{"formula": "(112)-oriented tetragonal AgCu2AsTe4 surface", "sg": "I-42m", "xc": "r²SCAN+rVV10", "surface energy [J/m²]": 0.4}
{"formula": "(10-14)-oriented rhombohedral Na2BrCl surface", "sg": "R-3m", "xc": "r²SCAN", "surface energy [J/m²]": 0.2}
{"formula": "(110)-oriented monoclinic SiBr2Cl2 surface", "sg": "P2_1/c", "xc": "r²SCAN+rVV10", "surface energy [J/m²]": 0.1}
{"formula": "(11-1)-oriented triclinic Hg8Zn3FeTe12 surface", "sg": "P1", "xc": "r²SCAN+rVV10", "remark": "may be polar", "surface energy [J/m²]": 0.4}
{"formula": "Ga2TeS2", "sg": "Cc", "case": "(20-1) surface", "xc": "r²SCAN+rVV10", "surface energy [J/m²]": 0.5}
{"formula": "(10-1)-oriented monoclinic GaTi6N3 surface", "sg": "P2_1/m", "xc": "r²SCAN", "surface energy [J/m²]": 2.0}
{"formula": "(112)-oriented orthorhombic DyTaN2 surface", "sg": "Pnma", "xc": "r²SCAN", "surface energy [J/m²]": 1.7}
{"formula": "(110)-oriented tetragonal UFeIr2 surface", "sg": "P4/mmm", "xc": "r²SCAN", "surface energy [J/m²]": 2.2}
{"formula": "Ti3Rh2In3", "sg": "P-62m", "case": "(11-20) surface", "xc": "r²SCAN", "surface energy [J/m²]": 1.6}
{"formula": "(121)-oriented orthorhombic Hf3Ag4Ga4 surface", "sg": "Immm", "xc": "r²SCAN", "surface energy [J/m²]": 1.3}
{"formula": "(001)-oriented spinel CoMn2O4 surface", "xc": "r²SCAN+U+rVV10", "remark": "may be polar", "surface energy [J/m²]": 1.4}
{"formula": "(101)-oriented triclinic La5Mn5O16 surface", "sg": "P1", "xc": "r²SCAN", "surface energy [J/m²]": 1.3}
{"formula": "BeGeAsP", "sg": "Cc", "case": "(10-1) surface", "xc": "r²SCAN+rVV10", "remark": "may be polar", "surface energy [J/m²]": 1.3}
{"formula": "(310)-oriented tetragonal ErPO4 surface", "sg": "I4_1/amd", "xc": "r²SCAN", "surface energy [J/m²]": 1.0}
{"formula": "(011)-oriented orthorhombic Ti4AlN2 surface", "sg": "Cmcm", "xc": "r²SCAN", "surface energy [J/m²]": 2.1}
{"formula": "(130)-oriented orthorhombic ZnPdP2O7 surface", "sg": "Imma", "xc": "r²SCAN", "remark": "perhaps lowered by a distortion", "surface energy [J/m²]": 0.8}